Simulation summary

harmonic transition-state theory on rev-vdW-DF2 run on Ir(CH2CHCH2)3* → Ir(CH2CHCH2)2(CH2CHCH)* + H* on Ir(111) precovered with 5.6 CO/nm², slab cell with a surface area of 1.61 nm² (remark: this method missed its lab check on clean surfaces' barriers; the barrier may be too high, as the path starts above the reactants' lowest state; any barrier to entering the layer is left out; may be too fast, as any rise to the separated fragments isn't counted) finished: log10 of the reactive sticking probability at 300 °C, assuming no blocking by the layer = -0.4
DFT-PBEsol run on hydroxylated α-Al2O3(0001) (15.3 bridging OH/nm²), band of the symmetric C-H stretch of CH3 bonded to Si (3 modes per cell) at the reacting site before the step O-SiMe3* + TiCl4 → O-TiCl3* + SiMe3Cl (earlier: SiMe3(NMe2) binds at O-H and loses NMe2 as HNMe2), 1.4 nm² per periodic cell (remark: not checked against measurements) finished: out-of-plane IR intensity per cell = 1.7 km/mol
DFT-HSE06 run on H interstitial in amorphous In-Sn-O (In:Sn = 5:1), sample-averaged value (remark: a learned potential made the glass; the activation energy is too high, to judge by measurements on In-Ga-Zn oxides) finished: activation energy for long-range migration out of the deepest trap site, charge +1 = 1.41 eV
rev-vdW-DF2 run on hydroxylated α-cristobalite SiO2(101) (single silanols, 4.9 OH/nm²), band of the Hf-O stretch of OH bonded to Hf (one mode per cell) at the reacting site before the step Hf-O-H* + Hf(NMe2)4 → Hf-O-Hf(NMe2)3* + HNMe2 (earlier: HfCl4 binds at O-H and loses Cl as HCl, then H2O replaces the grafted group's Cl with OH, releasing HCl (three times)), 1.6 nm² per periodic cell (remark: not checked against measurements; less sure, as it couples to atoms that were held) finished: out-of-plane IR intensity per cell = 96 km/mol
r²SCAN+rVV10//rev-vdW-DF2 run on chd adsorbed on Mo(110) precovered with 2.3 (EtCp) per nm², 1.75 nm² cell, chd: 1,3-cyclohexadiene (remark: the same calculation in rev-vdW-DF2 missed its lab check on clean surfaces) finished: E_ads (negative if bound) = -1.48 eV
r²SCAN molecular dynamics run on Si(100)-(2×1), with one H on each dimer atom, then modified (H replaced by Cl: 1.7 per nm²), recoil ejection of SiCl from the surface, kick along the outward normal to the group SiCl as a whole, which has 3 Si-Si bonds to the surface and whose Si lies 1.95 Å below the highest atom, 1.18 nm² cell at 0 K, one trajectory after a recoil of 10.16 eV finished: SiCl restoring force (t = 9.44 fs) = 3.53 eV/Å, SiCl restoring force (t = 19.55 fs) = 4.86 eV/Å, SiCl restoring force (t = 32.52 fs) = 3.85 eV/Å, SiCl restoring force (t = 47.51 fs) = 2.09 eV/Å, SiCl restoring force (t = 65.11 fs) = 1.81 eV/Å, SiCl restoring force (t = 87.11 fs) = 1.46 eV/Å
r²SCAN+rVV10 run on ordered Mg0.75Cd0.25Te (P-43m, No. 215), phosphorus replacing cadmium (P_Cd), ordered phase of the alloy finished: Q_Bader(P), q = +2 = 0.02 e, Q_Bader(P), q = +1 = 0.12 e, Q_Bader(P), q = 0 = 0.01 e, Q_Bader(P), q = -1 = -1.59 e, Q_Bader(P), q = -2 = -1.55 e, Q_Bader(P), q = -3 = -1.62 e
r²SCAN+rVV10 run on lithium- and indium-codoped wurtzite ZnO, with 16.7% and 16.7% of cation sites occupied, respectively, σ = 0, Zn32Li8In8O48 SQS (one configuration), homogeneous P reversal, wurtzite → h-BN-like → inverted wurtzite (remark: not checked against measurements) finished: ΔE_sw (switching barrier) = 44.2 meV per formula unit, end-point energy difference of the switching path (final minus initial) at fixed dopant arrangement = -0.5 meV per formula unit, P_s along c (ΔP/2) = 75.7 μC cm⁻²
BEEF-vdW on rescaled rev-vdW-DF2 geometries run on outward diffusion of N at the Si/Ti-terminated C54-TiSi2(131) surface, axes a < b < c, 1.4 N atoms/nm², from its most stable site 2.15 to 4.3 Å deep to that up to 2.15 Å deep (remark: not checked against measurements; not the effective barrier, as the route passes a lower minimum that would trap the atom) finished: energy of the saddle point relative to the starting site, without zero-point energy = 0.73 eV
r²SCAN+rVV10 run on a-InGaZnO4 (6.9 OH/nm²), band of the antisymmetric C-H stretch of CH3 bonded to Sn (4 modes per cell) at the reacting site after the step O-SnMe3* + H2O → O-SnMe2(OH)* + CH4 (earlier: SnMe4 binds at O-H and loses Me as CH4), 1.2 nm² per periodic cell (remark: not checked against measurements; one small patch, and a learned potential made the glass; the product may have lower forms) finished: out-of-plane IR intensity per cell = 3.1 km/mol
BEEF-vdW on rescaled rev-vdW-DF2 geometries run on atomic C on the Al-terminated γ-TiAl(110) surface, indices of the four-atom cell, 1.5 C atoms/nm², most stable site (remark: the same calculation in rev-vdW-DF2 missed its lab check on pure metals) finished: energy change for decomposition of gaseous CH4 into adsorbed C and 2 H2(g) (negative if energy is released) = 1.34 eV
rev-vdW-DF2 run on the reaction SiH3CH3* → SiH2CH3* + H* on Co/Si-terminated CoSi(100) precovered with 13.7 Si per nm², 1.17 nm² cell finished: TS Si···H distance (bond cleavage) = 1.68 Å, imaginary frequency of the transition state (magnitude, rigid slab) = 331 cm⁻¹, net QTAIM charge on the adsorbate in the transition state = -0.15 e, ZPE correction to the forward barrier = -0.08 eV